Simulation summary

RhAu₂Zn₂ (space group No. 65) | r2SCAN | unscreened plasma energy of free electrons 5.87 eV | least unscreened plasma energy over polarisations 5.47 eV | plasmonic quality −ε1/ε2 at 633 nm 0.65 | sunlight absorbed by an opaque piece 34 % | daylight through a 10 nm film 31 % | width of hyperbolic range 0.00 eV
HoGa₆ (space group No. 125) | r2SCAN | unscreened plasma energy of free electrons 4.68 eV | least unscreened plasma energy over polarisations 3.16 eV | lowest plasmon 14.19 eV | plasmonic quality −ε1/ε2 at 633 nm 0.04 | sunlight absorbed by an opaque piece 34 % | daylight through a 10 nm film 11 %
Y3Zn4Ga4 (space group Immm) | r2SCAN | unscreened plasma energy of free electrons 3.20 eV | least unscreened plasma energy over polarisations 2.76 eV | lowest plasmon 13.93 eV | sunlight absorbed by an opaque piece 44 % | daylight through a 10 nm film 17 % | width of hyperbolic range 0.00 eV
V₅W₃ (space group No. 65) | r2SCAN | unscreened plasma energy of free electrons 6.94 eV | least unscreened plasma energy over polarisations 6.78 eV | lowest plasmon 11.12 eV | plasmonic quality −ε1/ε2 at 633 nm 0.01 | sunlight absorbed by an opaque piece 36 % | daylight through a 10 nm film 18 %